Simulation summary

[GGA-PBEsol] Cd4Cu2S5O [C2/m]: enthalpy of formation = -0.32 eV atom⁻¹
[PBEsol+SOC] NaSnBi [P63mc]: near-Fermi-level density of states (DOS, window half-width ≈ 0.2 eV) = 0.193 states/eV per atom
[HSE] CoPdAu2In [P3m1]: magnetization M = 0.00 μB/atom
[r²SCAN] A15 V3Co, uniaxial strain ε = +3% along [110]: density = 7.063 g/cc, average nearest-neighbor distance ⟨dNN⟩ = 2.376 Å, shortest center-to-vertex distance in the V coordination polyhedron = 2.298 Å, maximum first-shell bond length around vanadium = 2.880 Å, strain averaged over the two transverse directions = -0.840 %